Simulation summary

## magnesium cluster containing 5 atoms on alpha-cristobalite SiO₂(101), single silanol density 4.9 per nm², lowest-energy 3D or upright configuration
r2SCAN+rVV10 results
remark: may include a change of the surface itself
shortest Mg-Mg distance in the cluster: 2.99 angstrom
shortest distance to a surface O atom: 2.11 angstrom
Hirshfeld net spin population N↑ − N↓ of the cluster: 0.1 Bohr magnetons
energy to detach the cluster from the support with its shape held frozen (positive if bound): 1.45 eV

## adsorbed magnesium cluster of 5 atoms on clean MgO(100), energetically preferred flat adsorption geometry
r2SCAN+rVV10 results
shortest Mg-Mg distance in the cluster: 2.93 angstrom
shortest distance to a surface O atom: 2.10 angstrom
Hirshfeld net spin population N↑ − N↓ of the cluster: 0.0 Bohr magnetons
energy to detach the cluster from the support with its shape held frozen (positive if bound): 3.20 eV